Calculated properties

crystal & system & theory & remark & result \\
\hline
SiH2I2 adsorbed on chlorinated rutile TiO2(110), with 2.6 terminal Cl and 2.6 bridging Cl per nm² & coverage 0.87 per nm², intact & r2SCAN+rVV10 & - & Bader charge on the adsorbate (net, positive for electron loss) 0.11 e; shift in the local vacuum level above the surface upon adsorption -0.37 eV \\
AlCpCl adsorbed on Al-terminated NiAl(100) & - & rev-vdW-DF2 & an adsorbate's ring lies on the surface, and has nearly left its metal & Bader charge on the adsorbate (net) -3.13 e; ΔΦ upon adsorption (1 adsorbate per 1.0 nm²) -0.07 eV; highest harmonic vibrational frequency of the adsorbate 2948 cm^-1 \\
Rh(100) with adsorbed CHCHCCCHCHCC & - & rev-vdW-DF2 & - & Bader charge on the adsorbate (net) -0.97 e; ΔΦ upon adsorption (1 adsorbate per 1.16 nm²) -0.70 eV; highest harmonic vibrational frequency of the adsorbate 3078 cm^-1 \\
atomic H on TaSi₂(10-12), Si termination, precovered by 15.7 H per nm² & A = 1.53 nm² & rev-vdW-DF2 & the surface itself rearranges; the layer has a lower arrangement that the search missed; the search may have missed a lower arrangement of the layer & Bader charge on the adsorbate (net) -0.60 e; adsorption-induced work function change -0.09 eV; highest harmonic vibrational frequency of the adsorbate 1627 cm^-1 \\
Pt(CH3)3Cp adsorbed on Si-terminated PtSi(011) (axes b < a < c) precovered with 3.8 CH3 per nm² & A = 1.58 nm² & rev-vdW-DF2 & - & Bader charge on the adsorbate (net) -0.65 e; adsorption-induced work function change -0.23 eV; highest harmonic vibrational frequency of the adsorbate 3142 cm^-1 \\
SiF₂N(CH₃)₂ on the Si-terminated (110) surface of Mo₅Si₃ & - & rev-vdW-DF2 & - & Bader charge on the adsorbate (net) -0.26 e; ΔΦ upon adsorption (1 adsorbate per 1.01 nm²) -0.21 eV; highest harmonic vibrational frequency of the adsorbate 3035 cm^-1 \\
TiBr(ads) on Al₃Ti(110) (Al-term., 5.7 Al(CH₃)/nm² preadsorbed) & A = 1.4 nm² & rev-vdW-DF2 & the layer rearranges into a lower form than its reference; the search may have missed a lower arrangement of the layer & Bader charge on the adsorbate (net) 0.30 e; adsorption-induced work function change 0.30 eV; highest harmonic vibrational frequency of the adsorbate 341 cm^-1 \\
adsorbed Si₃H₈ on iPr-amd-precovered (1.3 nm⁻²) Ni/Si-terminated NiSi(111) & 1.54 nm² cell, iPr-amd: N,N'-diisopropylacetamidinate & rev-vdW-DF2 & an adsorbed state may be short-lived; only a state on top of the layer, and a chemisorbed one may have been missed; it may split as it lands & Bader charge on the adsorbate (net) -0.03 e; adsorption-induced work function change 0.19 eV; highest harmonic vibrational frequency of the adsorbate 2159 cm^-1 \\
SiMe3(NHSiMe3) adsorbed on a free monolayer of WS2 & adsorbed as the whole molecule, 0.72 per square nanometre & r2SCAN+rVV10 & - & Bader charge on the adsorbate (net, positive for electron loss) -0.01 e; shift in the local vacuum level above the surface upon adsorption 0.03 eV \\
H* on Si-terminated IrSi(011) (b < a < c) pre-covered with 8.3 I nm⁻² & A = 1.57 nm² & rev-vdW-DF2 & - & Bader charge on the adsorbate (net) -0.05 e; adsorption-induced work function change -0.02 eV; highest harmonic vibrational frequency of the adsorbate 2126 cm^-1 \\
CH₂OH* on F-precovered Ru(0001), 11.8 F nm⁻² & A = 1.02 nm² & rev-vdW-DF2 & the layer rearranges into a higher form than its reference, and a lower one may exist & Bader charge on the adsorbate (net) 0.10 e; adsorption-induced work function change -0.18 eV; highest harmonic vibrational frequency of the adsorbate 3061 cm^-1 \\
Ti(CH3)Cl2 adsorbed on Si/Ti-terminated Ti5Si3(0001) & - & rev-vdW-DF2 & the program warned about an electronic state & Bader charge on the adsorbate (net) -0.47 e; ΔΦ upon adsorption (1 adsorbate per 1.44 nm²) -0.01 eV; highest harmonic vibrational frequency of the adsorbate 2976 cm^-1 \\